With r2SCAN meta-GGA, we obtain for Ca$_2$Zn$_2$Ga (Immm) an average partial charge on calcium by Bader partitioning of 1.31 e, an average partial charge on zinc by Bader partitioning of -0.79 e and an average partial charge on gallium by Bader partitioning of -1.05 e.
With r2SCAN+U+rVV10, we obtain for BaPb$_2$MnBr$_8$ (P2/m) an average partial charge on barium by Bader partitioning of 1.58 e, an average partial charge on lead by Bader partitioning of 1.22 e, an average partial charge on manganese by Bader partitioning of 1.38 e and an average partial charge on bromine by Bader partitioning of -0.68 e.
With r2SCAN meta-GGA, we obtain for BaMg$_2$Ti$_2$O$_7$ (Imm2) an average partial charge on barium by Bader partitioning of 1.59 e, an average partial charge on magnesium by Bader partitioning of 1.75 e, an average partial charge on titanium by Bader partitioning of 2.30 e and an average partial charge on oxygen by Bader partitioning of -1.38 e.
With r2SCAN meta-GGA, we obtain for TlCr$_3$S$_5$ (C2/m) an average partial charge on thallium by Bader partitioning of 0.67 e, an average partial charge on chromium by Bader partitioning of 1.40 e and an average partial charge on sulfur by Bader partitioning of -0.97 e.